Calculated properties

Q: What does DFT-PBE give for hexagonal ordered Hf0.5Ti0.5N (P-6m2, no. 187)?
A: The mean atomic volume is 11 A^3/atom.

Task: estimate the DFT (LDA) result for cubic In2 Sn1 (Fm-3m, no. 225).
Answer: mean atomic volume 29 A^3/atom